Calculated properties

ordered Cd0.25Mg0.75O (P-4m2)
functional: PBEsol
minimum optical phonon frequency ω_min at the Γ point (imaginary modes negative): 86.43 1/cm

Sr2SCl2 (P-3m1)
functional: rev-vdW-DF2
minimum optical phonon frequency ω_min at the Γ point (imaginary modes negative): 77.76 1/cm